Within r²SCAN, the (11-20) RuNi<sub>2</sub>Cu surface (space group #160) (thickness t = 5.1 Å) is found to have a specific surface energy of 2.33 J m-2.
TaPt<sub>4</sub>Se<sub>7</sub>Te<sub>3</sub> (space group #156) was studied in rev-vdW-DF2, where its DOS within ~0.4 eV of E<sub>F</sub> equals 0.391 states/eV per atom.